With r2SCAN+rVV10, we obtain for a free-standing (100) film of 8 cation layers cut from tetragonal (P42/nmc) HfO2 (indexed on a 3.6 × 3.6 × 5.2 Å cell, with 3 NH3 taken up on each face per 37 Å² cell) (remark: not checked against measurements; some molecules are loosely bound and turn easily; sensitive to the arrangement of H) an absolute electrostatic potential energy difference between the vacuum regions on either side of the slab of 0.06 eV.